{"formula": "SnMg2SiAs4", "sg": "I-4", "xc": "DFT-LDA", "mean electron mass [electron masses]": 0.08}
{"formula": "Ga5AlN2As4", "sg": "Cm", "xc": "vdW-DF2", "density of states within about 0.4 eV of the Fermi level [states/eV per atom]": 0.035}
{"formula": "Mo2CSi", "sg": "P-6m2", "xc": "HSE06 hybrid DFT", "computed band gap [eV]": 0.00}
{"formula": "Rh3RuZr4", "sg": "Amm2", "xc": "PET-OMAD-S (machine-learned potential)", "volume [Å³ per atom]": 17.4}
{"formula": "akimotoite (MgSiO3)", "sg": "R-3", "case": "ruthenium atom occupying a silicon lattice site, 1 in 14", "xc": "BLYP", "remark": "doubtful: it includes the strain energy of another functional's geometry", "substitution energy [eV]": 5.37}
{"formula": "InNa3Cl6", "sg": "R3", "case": "lead atom occupying a sodium lattice site (site 3 of 3), 1 in 9", "xc": "DFT (PBEsol)", "net spin moment of the cell [μB]": 1, "largest spin moment on one atom [μB]": 0.376}
{"formula": "BaCaMgMoO6", "sg": "F-43m", "xc": "DFT-LDA", "mean electron mass [electron masses]": 0.97}
{"formula": "KTlTe2", "sg": "I4/mcm", "case": "Pb substituting for Tl, 1 in 8", "xc": "HISS", "remark": "doubtful", "net spin moment of the cell [μB]": 1}